According to GAM, triclinic Hf2Cl4I3Br (No. 1) (remark: doubtful: it includes the strain energy of another functional's geometry) has an energy of mixing from HfCl2Br2 and HfCl2I2 in the P2/c structure of 0.754 meV/atom.